{"formula": "interface of KxAg1−xNbO3 (x = 0.5) with NaSbO3 grown on SrTiO3(001)", "xc": "a dielectric-dependent hybrid + SOC", "valence band offset ΔE_v (positive if lower in the second layer) [eV]": 1.27, "computed band gap E_g of the first layer [eV]": 2.59, "computed band gap E_g of the second layer [eV]": 3.31}
{"formula": "interface of GaSb with InxAl1−xP (x = 0.5625) grown on InAs0.0625P0.9375(001)", "xc": "HSE06 + SOC", "valence band offset ΔE_v (positive if lower in the second layer) [eV]": 1.35, "computed band gap E_g of the first layer [eV]": 0.658}
{"formula": "NaSbO3/Sr0.5Pb0.5Hf0.5Ti0.5O3 on SrTiO3(001)", "xc": "a dielectric-dependent hybrid + SOC", "valence band offset ΔE_v (positive if lower in the second layer) [eV]": -1.89, "computed band gap E_g of the first layer [eV]": 3.31, "computed band gap E_g of the second layer [eV]": 3.35}
{"formula": "interface of ZnO with CdxZn1−xO (x = 0.125) grown on Cd0.25Zn0.75O(0001)", "xc": "HSE06 + SOC", "remark": "this method failed a lab check: barrier for holes", "valence band offset ΔE_v (positive if lower in the second layer) [eV]": -0.0761}
{"formula": "interface of CaSnO3 with NaSbO3 grown on NdGaO3(001)", "xc": "a dielectric-dependent hybrid + SOC", "valence band offset ΔE_v (positive if lower in the second layer) [eV]": 0.211, "computed band gap E_g of the first layer [eV]": 5.32, "computed band gap E_g of the second layer [eV]": 3.60}
{"formula": "In0.25Ga0.75N/Al0.125Ga0.875N on GaN(0001)", "xc": "HSE06 + SOC", "remark": "this method failed a lab check: barrier for holes", "valence band offset ΔE_v (positive if lower in the second layer) [eV]": 0.373}
{"formula": "In0.1875Ga0.8125N/Al0.875Ga0.125N on Al0.1875Ga0.8125N(0001)", "xc": "HSE06 + SOC", "remark": "this method failed a lab check: barrier for holes", "valence band offset ΔE_v (positive if lower in the second layer) [eV]": 0.819}
{"formula": "interface of BiAlO3 with NaSbO3 grown on NaSbO3(001)", "xc": "a dielectric-dependent hybrid + SOC", "valence band offset ΔE_v (positive if lower in the second layer) [eV]": 1.78, "computed band gap E_g of the first layer [eV]": 2.62, "computed band gap E_g of the second layer [eV]": 3.82}
{"formula": "interface of β-Al0.25In0.25Ga1.5O3 with β-(AlxIn1−x)2O3 (x = 0.75) grown on β-Al0.5In0.5GaO3(010)", "xc": "a dielectric-dependent hybrid + SOC", "remark": "this method failed a lab check: barrier for holes", "valence band offset ΔE_v (positive if lower in the second layer) [eV]": 0.251}
{"formula": "interface of AlxGa1−xN (x = 0.375) with InxGa1−xN (x = 0.25) grown on In0.125Ga0.875N(0001)", "xc": "HSE06 + SOC", "remark": "this method failed a lab check: barrier for holes", "valence band offset ΔE_v (positive if lower in the second layer) [eV]": -0.350}
{"formula": "interface of AlxGa1−xN (x = 0.1875) with AlN grown on Al0.1875Ga0.8125N(0001)", "xc": "HSE06 + SOC", "remark": "this method failed a lab check: barrier for holes", "valence band offset ΔE_v (positive if lower in the second layer) [eV]": 0.435}
{"formula": "Al0.1875Ga0.8125N/Al0.75Ga0.25N on Al0.1875Ga0.8125N(0001)", "xc": "HSE06 + SOC", "remark": "this method failed a lab check: barrier for holes", "valence band offset ΔE_v (positive if lower in the second layer) [eV]": 0.339}
{"formula": "interface of Sr0.5Pb0.5Hf0.5Ti0.5O3 with KTaO3 grown on Sr0.5Pb0.5Hf0.5Ti0.5O3(001)", "xc": "a dielectric-dependent hybrid + SOC", "valence band offset ΔE_v (positive if lower in the second layer) [eV]": 0.994, "computed band gap E_g of the first layer [eV]": 3.41, "computed band gap E_g of the second layer [eV]": 3.73}
{"formula": "interface of InxGa1−xN (x = 0.3125) with InxAl1−xN (x = 0.125) grown on ZnO(0001)", "xc": "HSE06 + SOC", "remark": "this method failed a lab check: barrier for holes", "valence band offset ΔE_v (positive if lower in the second layer) [eV]": 0.713}
{"formula": "Al0.1875Ga0.8125N/Al0.875Ga0.125N on Al0.1875Ga0.8125N(0001)", "xc": "HSE06 + SOC", "remark": "this method failed a lab check: barrier for holes", "valence band offset ΔE_v (positive if lower in the second layer) [eV]": 0.389}
{"formula": "interface of PbSnO3 with CaSnO3 grown on GdScO3(001)", "xc": "a dielectric-dependent hybrid + SOC", "valence band offset ΔE_v (positive if lower in the second layer) [eV]": 1.21, "computed band gap E_g of the first layer [eV]": 3.22, "computed band gap E_g of the second layer [eV]": 4.95}
{"formula": "β-Al0.25Ga1.75O3/β-Al0.75In0.25GaO3 on β-Ga2O3(010)", "xc": "a dielectric-dependent hybrid + SOC", "remark": "this method failed a lab check: barrier for holes", "valence band offset ΔE_v (positive if lower in the second layer) [eV]": 0.0460}
{"formula": "interface of InxGa1−xAs (x = 0.8125) with Al0.25Ga0.75As0.3125Sb0.6875 grown on In0.75Al0.25As(001)", "xc": "HSE06 + SOC", "valence band offset ΔE_v (positive if lower in the second layer) [eV]": -0.367, "computed band gap E_g of the first layer [eV]": 0.406}
{"formula": "interface of GaAs1−xPx (x = 0.3125) with ZnxCd1−xS (x = 0.4375) grown on Ge(110)", "xc": "HSE06 + SOC", "valence band offset ΔE_v (positive if lower in the second layer) [eV]": 1.41, "computed band gap E_g of the first layer [eV]": 1.51, "computed band gap E_g of the second layer [eV]": 2.50}
{"formula": "Al0.3125Ga0.6875As/ZnSe on GaAs(110)", "xc": "HSE06 + SOC", "valence band offset ΔE_v (positive if lower in the second layer) [eV]": 0.824, "computed band gap E_g of the first layer [eV]": 1.72, "computed band gap E_g of the second layer [eV]": 2.32}
{"formula": "interface of Ge with GaAs1−xSbx (x = 0.5625) grown on GaAs0.75Sb0.25(110)", "xc": "HSE06 + SOC", "valence band offset ΔE_v (positive if lower in the second layer) [eV]": 0.0642, "computed band gap E_g of the first layer [eV]": 0.312, "computed band gap E_g of the second layer [eV]": 0.759}
{"formula": "β-Al0.25Ga1.75O3/β-AlIn0.25Ga0.75O3 on β-AlIn0.25Ga0.75O3(−201)", "xc": "a dielectric-dependent hybrid + SOC", "remark": "this method failed a lab check: barrier for holes", "valence band offset ΔE_v (positive if lower in the second layer) [eV]": 0.00435}
{"formula": "interface of β-Ga2O3 with β-AlxIn1−xGaO3 (x = 0.5) grown on β-Ga2O3(010)", "xc": "a dielectric-dependent hybrid + SOC", "remark": "this method failed a lab check: barrier for holes", "valence band offset ΔE_v (positive if lower in the second layer) [eV]": -0.241}
{"formula": "interface of Ge with GaAs1−xSbx (x = 0.625) grown on In0.3125Al0.25Ga0.4375As(110)", "xc": "HSE06 + SOC", "valence band offset ΔE_v (positive if lower in the second layer) [eV]": 0.0332, "computed band gap E_g of the first layer [eV]": 0.201, "computed band gap E_g of the second layer [eV]": 0.702}